According to SOGGA, In5As3S2O (Pmm2) (remark: doubtful: the cell and its end members may not have kept one structure) has a ΔE_mix vs. Pmm2 In5As3S3 and Pmm2 In5As3O3 of -6.524 meV atom⁻¹. At the GGA-PBEsol level, In5As3SO2 (Pmm2) (remark: doubtful: the cell and its end members may not have kept one structure) shows a ΔE_mix vs. Pmm2 In5As3S3 and Pmm2 In5As3O3 of 25.91 meV atom⁻¹.